DFT results

We ran r2SCAN on ScHf3Si4 [Pm, monoclinic] and found that its principal EFG component Vzz at the Sc site is 0.55 ×10²¹ V/m², its ηQ(Sc) is 0.75, its size of the Sc NMR quadrupolar coupling CQ is 2.92 MHz and its highest nuclear quadrupole resonance frequency of scandium is 0.588 MHz.

We ran r2SCAN on FeAu3 [P4/mmm, tetragonal] and found that its principal EFG component Vzz at the Fe site is 6.89 ×10²¹ V/m² and its ηQ(Fe) is 0.01.

When Au4Al3Sn [Pmm2, orthorhombic] is calculated with r2SCAN, the principal EFG component Vzz at the Sn site is -6.72 ×10²¹ V/m² and the ηQ(Sn) is 0.86.

We ran r2SCAN on MgV2Rh3 [P4/mmm] and found that its principal EFG component Vzz at the Mg site is -0.21 ×10²¹ V/m², its ηQ(Mg) is 0.00, its size of the Mg NMR quadrupolar coupling CQ is 1.00 MHz, its highest nuclear quadrupole resonance frequency of magnesium is 0.300 MHz, its principal EFG component Vzz at the V site is 1.23 ×10²¹ V/m² and its ηQ(V) is 0.00.

We ran r2SCAN+rVV10 on Cs2NaAcI6 [Fm-3m] and found that its principal EFG component Vzz at the Cs site is 0.00 ×10²¹ V/m², its principal EFG component Vzz at the Na site is 0.00 ×10²¹ V/m², its principal EFG component Vzz at the Ac site is 0.00 ×10²¹ V/m², its principal EFG component Vzz at the I site is 6.20 ×10²¹ V/m², its ηQ(I) is 0.00 and its size of the I NMR quadrupolar coupling CQ is 103 MHz.

We ran r2SCAN+rVV10 on K3SbSe3S [R3c, rhombohedral] and found that its principal EFG component Vzz at the K site is -2.14 ×10²¹ V/m², its ηQ(K) is 0.18, its size of the K NMR quadrupolar coupling CQ is 3.12 MHz, its highest nuclear quadrupole resonance frequency of potassium is 1.57 MHz, its principal EFG component Vzz at the Sb site is -1.93 ×10²¹ V/m² and its ηQ(Sb) is 0.00.

We ran r2SCAN on Mg2GaSbO6 [R3, rhombohedral] and found that its principal EFG component Vzz at the Ga site is 2.10 ×10²¹ V/m², its ηQ(Ga) is 0.00, its size of the Ga NMR quadrupolar coupling CQ is 8.70 MHz, its highest nuclear quadrupole resonance frequency of gallium is 4.35 MHz, its principal EFG component Vzz at the Sb site is 1.51 ×10²¹ V/m² and its ηQ(Sb) is 0.00.

When SrCaGaGe [Amm2, orthorhombic] is calculated with r2SCAN, the principal EFG component Vzz at the Sr site is 0.65 ×10²¹ V/m², the ηQ(Sr) is 0.27, the size of the Sr NMR quadrupolar coupling CQ is 4.79 MHz, the highest nuclear quadrupole resonance frequency of strontium is 0.793 MHz, the principal EFG component Vzz at the Ca site is -1.22 ×10²¹ V/m² and the ηQ(Ca) is 0.14.

When Sc4ZnGaAl2 [R-3m, rhombohedral] is calculated with r2SCAN, the principal EFG component Vzz at the Zn site is 0.15 ×10²¹ V/m², the ηQ(Zn) is 0.00, the size of the Zn NMR quadrupolar coupling CQ is 0.453 MHz, the highest nuclear quadrupole resonance frequency of zinc is 0.136 MHz, the principal EFG component Vzz at the Ga site is -0.24 ×10²¹ V/m² and the ηQ(Ga) is 0.00.

When CoCuGe [P4/nmm] is calculated with r2SCAN, the principal EFG component Vzz at the Co site is 0.65 ×10²¹ V/m², the ηQ(Co) is 0.00, the size of the Co NMR quadrupolar coupling CQ is 6.61 MHz, the highest nuclear quadrupole resonance frequency of cobalt is 1.42 MHz, the principal EFG component Vzz at the Cu site is -3.06 ×10²¹ V/m² and the ηQ(Cu) is 0.00.

When Nb2V4W3 [P-3m1, trigonal] is calculated with r2SCAN, the principal EFG component Vzz at the Nb site is -0.42 ×10²¹ V/m², the ηQ(Nb) is 0.00, the size of the Nb NMR quadrupolar coupling CQ is 3.22 MHz and the highest nuclear quadrupole resonance frequency of niobium is 0.536 MHz.

We ran r2SCAN+rVV10 on RbKAgAs [Ama2, orthorhombic] and found that its principal EFG component Vzz at the Rb site is -2.97 ×10²¹ V/m², its ηQ(Rb) is 0.02, its size of the Rb NMR quadrupolar coupling CQ is 9.58 MHz, its highest nuclear quadrupole resonance frequency of rubidium is 4.79 MHz, its principal EFG component Vzz at the K site is -1.12 ×10²¹ V/m² and its ηQ(K) is 0.07.

We ran r2SCAN on La2PdGa4Al3 [P-4m2, tetragonal] and found that its principal EFG component Vzz at the La site is -3.04 ×10²¹ V/m², its ηQ(La) is 0.73, its size of the La NMR quadrupolar coupling CQ is 15.2 MHz, its highest nuclear quadrupole resonance frequency of lanthanum is 3.06 MHz, its principal EFG component Vzz at the Pd site is -1.63 ×10²¹ V/m² and its ηQ(Pd) is 0.00.

We ran r2SCAN on Ba3Bi2CdO9 [P-3m1, trigonal] and found that its principal EFG component Vzz at the Bi site is 10.0 ×10²¹ V/m², its ηQ(Bi) is 0.00, its size of the Bi NMR quadrupolar coupling CQ is 103 MHz, its highest nuclear quadrupole resonance frequency of bismuth is 17.1 MHz, its principal EFG component Vzz at the Cd site is -1.76 ×10²¹ V/m² and its ηQ(Cd) is 0.00.

We ran r2SCAN on TlHfTaO6 [P42nm] and found that its principal EFG component Vzz at the Tl site is 12.2 ×10²¹ V/m², its ηQ(Tl) is 0.55, its principal EFG component Vzz at the Hf site is 12.4 ×10²¹ V/m², its ηQ(Hf) is 0.11, its size of the Hf NMR quadrupolar coupling CQ is 1011 MHz and its highest nuclear quadrupole resonance frequency of hafnium is 216 MHz.

We ran r2SCAN on VWRu2 [P4/mmm, tetragonal] and found that its principal EFG component Vzz at the V site is 2.18 ×10²¹ V/m², its ηQ(V) is 0.00, its size of the V NMR quadrupolar coupling CQ is 2.75 MHz, its highest nuclear quadrupole resonance frequency of vanadium is 0.588 MHz, its principal EFG component Vzz at the W site is 3.04 ×10²¹ V/m² and its ηQ(W) is 0.00.